amorphous In-Ga-Zn oxide (In:Ga:Zn = 4:2:3), O atom (bonded to 2 In, 1 Ga and 1 Zn; 2.42 Å from the defect) at an O vacancy holding two H (charge +2; as one H on metal and a hydroxyl; the missing O was bonded to 3 In and 1 Zn; nearest metals In at 2.0 Å, Zn at 2.1 Å, In at 2.3 Å, In at 2.7 Å and Ga at 3.1 Å) by r2SCAN meta-GGA (remark: such values missed their lab check; a learned potential made the glass) → quadrupole coupling C_Q of ¹⁷O -2.50 MHz, field-gradient asymmetry η 0.66
suspended 8-cation-layer-thick TiO2 membrane cut parallel to the (100) plane of anatase (I41/amd), in-plane cell optimized, areas taken as A0 (as cut), no surface passivation by one-shot HSE06 on r2SCAN+rVV10 orbitals and geometries (remark: not checked against measurements; these methods wrongly put other TiO2 phases below rutile) → energy relative to the bulk rutile (P42/mnm) phase 96.6 meV per cation, energy of the crystal that it was cut from relative to the bulk rutile (P42/mnm) phase -90.5 meV per cation